compound  symmetry  system  functional  net magnetization [μ_B/atom]
trigonal InVTe3  P3m1  ε_biax = +2% in the (0001) plane, all other strains zero  PBE+D3(BJ)  0.40